Computed values

* tetragonal Cs2AgF4, (001) facet, 7.4 Å film: PET-MAD-S 1.6 (machine-learned potential) surface energy per unit area 0.14 J m-2